DFT results

germanium, N_Ge–P_Ge complex, experimental lattice constants, q = 0, C_3v point group by RPBE → average N–Ge bond length (3 bonds of the defect N, 64-site supercell, single k-point) 1.954 Å, average P–Ge bond length (3 bonds of the defect P, 64-site supercell, single k-point) 2.367 Å
the gas-phase reaction Zr(NMe2)3(Me-amd) → Zr(NMe2)3 + Me-amd, Me-amd: N,N'-dimethylacetamidinato by a collision-limit estimate on ωB97M-V//PBE0-D3(BJ) (remark: not checked against measurements) → log10(k∞,max/s⁻¹) at 200 °C -29.9, log10(k∞,max/s⁻¹) at 300 °C -21.2, log10(k∞,max/s⁻¹) at 400 °C -15.1